Q: What does r2SCAN+rVV10 give for the reaction O-H* + Sn(OMe)4 → O-Sn(OMe)3* + MeOH (first ligand exchange) on hydroxylated rutile SnO₂(110) with terminal OH at 4.7 nm⁻² and bridging OH at 4.7 nm⁻² (1.29 nm² cell) (remark: other bonds change too; sensitive to the slab's thickness)?
A: The TS distance between the H and O atoms that become bonded is 0.99 Å, the TS distance between the Sn and O atoms that become bonded is 1.99 Å, the d(O–H) at the TS (bond cleaved) is 2.06 Å, the d(Sn–O) at the TS (bond cleaved) is 2.21 Å and the lower bound on ν‡ (imaginary mode, absolute value) is 202 cm⁻¹.